Compound	System	Method	Remark	E_onset (O K-edge, σ = 0.25 Mb) [eV]	O K-edge XAS centroid (528–548 eV) [eV]	Photon energy of the 1st of 3 absorption maxima at the oxygen K edge [eV]	hν at the 2nd of 3 O K-edge absorption maxima [eV]	O K-edge absorption peak energy (3rd of 3 peaks) [eV]
a-InGaZnO4	O atom (neighbours Ga at 1.87 Å (which has 4 O), Ga at 1.90 Å (4 O), In at 2.13 Å (5 O); 2.42 Å from the defect) at an O vacancy (charge +2; the missing O was bonded to 3 In and 1 Ga; nearest metals In at 2.2 Å, Ga at 2.4 Å, In at 2.4 Å, In at 2.6 Å and Ga at 3.4 Å), smeared by 1 eV, energy axis anchored to the peak position measured for ZnO	r²SCAN with a full core hole	such values missed their lab check; a learned potential made the glass	532.48	538.22	533.7	536.1	538.8